First-principles data

When the Hf-Au-Ga compound HfAuGa [F-43m, cubic] is calculated with PBEsol0, the computed band gap Eg is 1.49 eV.
We ran HSE06+D3(BJ) on SbBr3 (antimony tribromide) [P-1, triclinic] and found that its computed band gap Eg is 3.47 eV.
We ran HSE06 on ZrCoCuZn [F-43m] and found that its computed band gap Eg is 0.00 eV.
We ran SCAN+rVV10 on TaMoNiPt [Pmmm] and found that its computed band gap Eg is 0.00 eV.
We ran HSE03 on TiSi2C3 [Pmm2, orthorhombic] (lattice parameters set to ZrSi2C3 values) and found that its computed band gap Eg is 1.85 eV.
We ran HSE06 on α-cristobalite silica [P41212, tetragonal] and found that its computed band gap Eg is 7.34 eV. As measured, SiO2 (phase not stated) has a band gap of 9.0 eV (indirect).
When CdZnSi2Sb4 [I-4, tetragonal] is calculated with DD-RSH-CAM, the computed band gap Eg is 0.83 eV.
We ran HSE06 on wurtzite magnesium telluride and found that its computed band gap Eg is 3.31 eV. Experimentally, MgTe (P63mc) has a band gap of 3.49 eV (β, wurtzite, direct).
When Na2MgHgF6 (sodium magnesium mercury fluoride) [R3, rhombohedral] (uniaxially strained by +0.5% along [1-100]) is calculated with evGW0@r2SCAN, the computed band gap Eg is 7.09 eV.
We ran RS-DDH on GaAl2P3 (gallium aluminum phosphide) [Imm2, orthorhombic] and found that its computed band gap Eg is 2.22 eV.
We ran DD-RSH-CAM on KIF [I4/mmm] and found that its computed band gap Eg is 3.94 eV.
When MgLu2O4 (magnesium lutetium oxide) [Cmce, orthorhombic] (lattice parameters set to MgLa2O4 values) is calculated with DD-PBE0, the computed band gap Eg is 5.14 eV.